Computed values

Q: What does harmonic transition-state theory on RPBE//rev-vdW-DF2 give for the reaction Ru(CH2CHCHCH2)(PhEt)* → Ru(PhEt)* + CH2CHCHCH2* on Ru(0001) precovered with 7.5 H per nm² (1.59 nm² cell, PhEt: ethylbenzene) (remark: a bond is so stretched that an adsorbate may be little more than its pieces; the barrier may be far too high, as the path may not begin at the reactant's lowest pose; DFT didn't follow the whole path; may be too fast, as any rise to the separated fragments isn't counted)?
A: The log10 k_fwd (s⁻¹) at 200 °C is -2.6, the log10 k_fwd (s⁻¹) at 300 °C is 0.0 and the log10 k_fwd (s⁻¹) at 400 °C is 1.8.

Q: What does harmonic transition-state theory on r2SCAN+rVV10//rev-vdW-DF2 give for the surface reaction SiH(CH3)3_ads → Si(CH3)3_ads + H_ads on Mo(110) with 10.7 × 10¹⁴ cm⁻² of preadsorbed Si (surface cell area 1.12 nm²) (remark: the same calculation in rev-vdW-DF2 missed its lab check on clean surfaces' barriers; may be too fast, as any rise to the separated fragments isn't counted)?
A: The log10 k_fwd (s⁻¹) at 200 °C is 11.7, the log10 k_fwd (s⁻¹) at 300 °C is 11.7, the log10 k_fwd (s⁻¹) at 400 °C is 11.8 and the log10 of the reactive uptake coefficient per gas-surface collision at T = 300 °C is -0.4.

Q: What does harmonic transition-state theory on r2SCAN+rVV10//rev-vdW-DF2 give for the reaction Rh(Me-amd)(CO)2* + O* → Rh(Me-amd)(CO)* + CO2* on Rh(111) (Me-amd: N,N'-dimethylacetamidinate) (remark: the same calculation in rev-vdW-DF2 missed its lab check on barriers; a ligand is bound by another atom than usual; the saddle is only one stage's, and another may be higher; DFT didn't follow the whole path; the slab's lower magnetic state isn't used)?
A: The log₁₀(k_1/s⁻¹), forward step, per site with θ = 1 for each adsorbed reactant, T = 200 °C is -5.1, the log₁₀(k_1/s⁻¹), forward step, per site with θ = 1 for each adsorbed reactant, T = 300 °C is -1.8 and the log₁₀(k_1/s⁻¹), forward step, per site with θ = 1 for each adsorbed reactant, T = 400 °C is 0.6.

Task: estimate the harmonic transition-state theory on r2SCAN+rVV10//rev-vdW-DF2 result for CH3OH* → CH3O* + H* on Ir(111) at a MeCp precoverage of 1.9 nm⁻² (surface cell area 1.61 nm²) (remark: the same calculation in rev-vdW-DF2 missed its lab check on clean surfaces' barriers).
Answer: log10 k_fwd (s⁻¹) at 200 °C 6.9, log10 k_fwd (s⁻¹) at 300 °C 7.6, log10 k_fwd (s⁻¹) at 400 °C 8.2 and log10 of the site-normalized backward rate constant in s⁻¹ at unit coverages, 300 °C 7.7